{"compound": "conversion of Si(CH3)3(OSiH3) and H2O2 to Si(CH3)3(OOH) and SiH3(OH) in an aqueous medium", "system": "undissociated molecules at 1 mol/L in pure water, no explicit solvent", "method": "ωB97M-V/C-PCM//B3LYP-D4", "remark": "checked against only a few measurements", "G(products) − G(reactants) at 25 °C [kJ/mol]": 21.1}
{"compound": "the aqueous reaction H3PO4 + Ti(OH)3(NH2) → NH3 + Ti(OH)3(OP(O)(OH)2)", "system": "undissociated molecules at 1 mol/L in pure water, no explicit solvent", "method": "DLPNO-CCSD(T)/CBS//B3LYP-D4 plus ωB97M-V/SMD solvation", "remark": "checked against only a few measurements", "G(products) − G(reactants) at 25 °C [kJ/mol]": 3.9}
{"compound": "the aqueous reaction H2O2 + Ge(SiH3)3(OSiH3) → H2O + Ge(SiH3)2(OSiH3)2", "system": "undissociated molecules at 1 mol/L in pure water, no explicit solvent", "method": "LC-ωPBE-D3(BJ)/SMD//B3LYP-D4", "remark": "checked against only a few measurements", "G(products) − G(reactants) at 25 °C [kJ/mol]": -431.2}
{"compound": "aqueous reaction H2O + [SiF3(OB(OH)3)]⁻ → [B(OH)4]⁻ + SiF3(OH)", "system": "undissociated molecules at 1 mol/L in pure water, no explicit solvent", "method": "LC-ωPBE-D3(BJ)/SMD//B3LYP-D4", "remark": "checked against only a few measurements", "G(products) − G(reactants) at 25 °C [kJ/mol]": 26.9}
{"compound": "aqueous reaction Si(OH)2(NH2)(N(SiH3)2) + H3PO4 → Si(OH)2(NH2)(OP(O)(OH)2) + SiH3(NHSiH3)", "system": "undissociated molecules at 1 mol/L in pure water, no explicit solvent", "method": "ωB97M-V/SMD//B3LYP-D4", "remark": "checked against only a few measurements", "G(products) − G(reactants) at 25 °C [kJ/mol]": -44.8, "electronic reaction energy ΔE [kJ/mol]": -52.4}
{"compound": "the aqueous reaction HCl + [Al(OH)3(NH2)]⁻ → NH3 + [AlCl(OH)3]⁻", "system": "undissociated molecules at 1 mol/L in pure water, no explicit solvent", "method": "LC-ωPBE-D3(BJ)/SMD//B3LYP-D4", "remark": "checked against only a few measurements", "G(products) − G(reactants) at 25 °C [kJ/mol]": -127.0}
{"compound": "conversion of H2O2 and Si(OH)(GeH3)(SiH3)2 to H2O and Si(OH)(SiH3)2(OGeH3) in an aqueous medium", "system": "undissociated molecules at 1 mol/L in pure water, no explicit solvent", "method": "r²SCAN-D4/SMD//B3LYP-D4", "remark": "checked against only a few measurements", "G(products) − G(reactants) at 25 °C [kJ/mol]": -433.3}
{"compound": "reaction H2O2 + Y(OH)2(OY(OH)2(H2O))(H2O) → Y(OH)2(OOH)(H2O) + Y(OH)3(H2O) in water", "system": "undissociated molecules at 1 mol/L in pure water, no explicit solvent", "method": "PBE0-D3(BJ)/SMD//B3LYP-D4", "remark": "checked against only a few measurements", "G(products) − G(reactants) at 25 °C [kJ/mol]": 34.4}
{"compound": "conversion of H3PO4 and SiF(OH)2(OSiF3) to SiF3(OP(O)(OH)2) and SiF(OH)3 in aqueous medium", "system": "undissociated molecules at 1 mol/L in pure water, no explicit solvent", "method": "DLPNO-CCSD(T)/CBS//B3LYP-D4 plus ωB97M-V/SMD solvation", "remark": "checked against only a few measurements", "G(products) − G(reactants) at 25 °C [kJ/mol]": 21.1}
{"compound": "aqueous substitution reaction between CH3COOH and Ti(OH)3(NHTi(OH)3) yielding Ti(OH)3(OC(O)(CH3)) and Ti(OH)3(NH2)", "system": "undissociated molecules at 1 mol/L in pure water, no explicit solvent", "method": "PBE0-D3(BJ)/SMD//B3LYP-D4", "remark": "checked against only a few measurements", "G(products) − G(reactants) at 25 °C [kJ/mol]": -62.6}
{"compound": "aqueous-phase reaction [SiH2(OH)(BH3)]⁻ + H2O → [BH4]⁻ + SiH2(OH)2", "system": "undissociated molecules at 1 mol/L in pure water, no explicit solvent", "method": "r²SCAN-D4/SMD//B3LYP-D4", "remark": "checked against only a few measurements", "G(products) − G(reactants) at 25 °C [kJ/mol]": -99.8}
{"compound": "the aqueous reaction CH3C(O)OOH + GeH2(SiH3)2 → CH3COOH + GeH(OH)(SiH3)2", "system": "undissociated molecules at 1 mol/L in pure water, no explicit solvent", "method": "DLPNO-CCSD(T)/CBS//B3LYP-D4 plus ωB97M-V/SMD solvation", "remark": "checked against only a few measurements", "G(products) − G(reactants) at 25 °C [kJ/mol]": -355.4}
{"compound": "the aqueous reaction H2O + SiF2(OH)(CH2SiH3) → SiH3(CH3) + SiF2(OH)2", "system": "undissociated molecules at 1 mol/L in pure water, no explicit solvent", "method": "LC-ωPBE-D3(BJ)/SMD//B3LYP-D4", "remark": "checked against only a few measurements", "G(products) − G(reactants) at 25 °C [kJ/mol]": -82.4}
{"compound": "conversion of HF and GeHF3 to GeF4 and H2 in an aqueous medium", "system": "undissociated molecules at 1 mol/L in pure water, no explicit solvent", "method": "ωB97M-V/C-PCM//B3LYP-D4", "remark": "checked against only a few measurements", "G(products) − G(reactants) at 25 °C [kJ/mol]": 5.4}
{"compound": "conversion of Si(OH)(CH3)(SiH3)2 and H2O2 to Si(OH)(CH3)(SiH3)(OSiH3) and H2O in an aqueous medium", "system": "undissociated molecules at 1 mol/L in pure water, no explicit solvent", "method": "ωB97M-V/C-PCM//B3LYP-D4", "remark": "checked against only a few measurements", "G(products) − G(reactants) at 25 °C [kJ/mol]": -537.0}
{"compound": "conversion of NH2OH and SiH2(SiH3)2 to SiH(ONH2)(SiH3)2 and H2 in an aqueous medium", "system": "undissociated molecules at 1 mol/L in pure water, no explicit solvent", "method": "DLPNO-CCSD(T)/CBS//B3LYP-D4 plus ωB97M-V/SMD solvation", "remark": "checked against only a few measurements", "G(products) − G(reactants) at 25 °C [kJ/mol]": -33.9}